Calculated properties

Calculations on the transition state of the gas-phase abstraction MoH2(EtCp)2 + OH → MoH2(cyclo[C(CHCH3)CHCHCHCH])(EtCp) + H2O (doublet path) with ωB97X-D3(BJ) yield a C-H distance (breaking bond) of 1.39 Å, a C-H Mayer bond order (breaking bond) of 0.51, a O-H distance (forming bond) of 1.22 Å and a O-H Mayer bond order (forming bond) of 0.47.
Calculations on the gas-phase abstraction Ni(Me-amd)2 + H → Ni(CH3NC(CH3)NCH2)(Me-amd) + H2 (Me-amd: N,N'-dimethylacetamidinate) with ωB97X-D3(BJ) yield a C-H distance (reacting bond in the first reactant) of 1.11 Å, a C-H Mayer bond order (reacting bond in the first reactant) of 0.95, a Hirshfeld charge on the Ni in the first reactant of 0.18 e and a Hirshfeld charge on the C at the reaction site in the first reactant of -0.07 e.
Calculations on the gas-phase abstraction SiH(N(CH3)2)3 + CH3 → SiH(N(CH2)(CH3))(N(CH3)2)2 + CH4 with ωB97X-D3(BJ) yield a C-H distance (new bond in the second product) of 1.10 Å, a C-H Mayer bond order (new bond in the second product) of 1.00 and a Hirshfeld charge on the C in the second product of -0.17 e.
With ωB97X-D3(BJ), we obtain for the transition state of the gas-phase abstraction Co(EtCp)2 + OH → Co(cyclo[C(CHCH3)CHCHCHCH])(EtCp) + H2O (triplet path) a C-H distance (breaking bond) of 1.34 Å, a C-H Mayer bond order (breaking bond) of 0.52, a O-H distance (forming bond) of 1.27 Å and a O-H Mayer bond order (forming bond) of 0.38.